Calculated properties

Formula  Symmetry  Case  Functional  Result
Pt7Cu  Fm-3m  -  GGA-PBEsol  bulk modulus 275 GPa
Hg5S4Te  I-4m2  +2% biaxial strain in the (100) plane  GGA-PBEsol  cell volume per atom 27.7 Å3/atom
CuBaF₄  Cmc2₁, orthorhombic  -  GGA-PBEsol  electronic density of states near the Fermi level (within about 0.4 eV) 0.325 states/eV per atom
NiPt₃GeSi₃  Pm, monoclinic  -  GGA-PBEsol  formation enthalpy -0.64 eV/atom